We ran LDA on a (101̄0)-oriented surface of hexagonal RuScGe in No. 189 (5.9 Å thick) and found that its γ_surf is 2.3 J m⁻².
We ran PBEsol on a (100)-oriented surface of tetragonal SnZnBeGeP₄ in No. 82 (5.4 Å thick) and found that its γ_surf is 1.0 J m⁻².
We ran LDA on a (100)-oriented surface of orthorhombic SnSiO₄ in No. 31 (7.4 Å thick) and found that its γ_surf is 2.0 J m⁻².
We ran PBE on the (001) surface of MnGe in P213 (7.1 Å film) and found that its γ_surf is 1.3 J m⁻².